Computed values

Within DFT-r2SCAN, yttrium triformate (R3m) is found to have a mean on-site interatomic force constant (IFC) for Y of 192 N/m, a mean on-site interatomic force constant (IFC) for H of 228 N/m, a mean on-site interatomic force constant (IFC) for C of 940 N/m and a mean on-site interatomic force constant (IFC) for O of 428 N/m. Au₃K₃Rb₄O₂ (Immm) was studied in DFT-r2SCAN, where its mean on-site interatomic force constant (IFC) for Rb equals 29 N/m, its mean on-site interatomic force constant (IFC) for K equals 30 N/m, its mean on-site interatomic force constant (IFC) for Au equals 15 N/m and its mean on-site interatomic force constant (IFC) for O equals 60 N/m. magnesium gallium selenide (I4̄) was studied in r²SCAN+rVV10, where its mean on-site interatomic force constant (IFC) for Mg equals 97 N/m, its mean on-site interatomic force constant (IFC) for Ga equals 161 N/m and its mean on-site interatomic force constant (IFC) for Se equals 130 N/m. BaSn (Cmcm) was studied in DFT-r2SCAN, where its mean on-site interatomic force constant (IFC) for Ba equals 47 N/m and its mean on-site interatomic force constant (IFC) for Sn equals 66 N/m. Within DFT-r2SCAN, AgInSiS4 (I-4) is found to have a mean on-site interatomic force constant (IFC) for Ag of 47 N/m, a mean on-site interatomic force constant (IFC) for In of 155 N/m, a mean on-site interatomic force constant (IFC) for Si of 300 N/m and a mean on-site interatomic force constant (IFC) for S of 155 N/m. Within DFT-r2SCAN, SnTb₂S₅ (Pbam) is found to have a mean on-site interatomic force constant (IFC) for Tb of 120 N/m, a mean on-site interatomic force constant (IFC) for Sn of 170 N/m and a mean on-site interatomic force constant (IFC) for S of 118 N/m. Within r²SCAN+rVV10, ordered Mg₀.₅Cd₀.₅Te (Pmn2₁) is found to have a mean on-site interatomic force constant (IFC) for Mg of 80 N/m, a mean on-site interatomic force constant (IFC) for Cd of 77 N/m and a mean on-site interatomic force constant (IFC) for Te of 99 N/m. MnBa₃Sb₂O₆ (P3̄m1) was studied in r²SCAN+U, where its mean on-site interatomic force constant (IFC) for Ba equals 85 N/m, its mean on-site interatomic force constant (IFC) for Mn equals 125 N/m, its mean on-site interatomic force constant (IFC) for Sb equals 233 N/m and its mean on-site interatomic force constant (IFC) for O equals 114 N/m. Cr₄MnMgSe₈ (F4̄3m) was studied in DFT-r2SCAN, where its mean on-site interatomic force constant (IFC) for Mg equals 99 N/m, its mean on-site interatomic force constant (IFC) for Mn equals 100 N/m, its mean on-site interatomic force constant (IFC) for Cr equals 167 N/m and its mean on-site interatomic force constant (IFC) for Se equals 129 N/m. discandium trisulfide (P3̄m1) was studied in r²SCAN+rVV10, where its mean on-site interatomic force constant (IFC) for Sc equals 148 N/m and its mean on-site interatomic force constant (IFC) for S equals 124 N/m. SrAg2Ge2 (I4/mmm) was studied in DFT-r2SCAN, where its mean on-site interatomic force constant (IFC) for Sr equals 63 N/m, its mean on-site interatomic force constant (IFC) for Ag equals 59 N/m and its mean on-site interatomic force constant (IFC) for Ge equals 104 N/m. GaNaK₂As₂ (Ibam) was studied in r²SCAN+rVV10, where its mean on-site interatomic force constant (IFC) for K equals 28 N/m, its mean on-site interatomic force constant (IFC) for Na equals 47 N/m, its mean on-site interatomic force constant (IFC) for Ga equals 111 N/m and its mean on-site interatomic force constant (IFC) for As equals 90 N/m.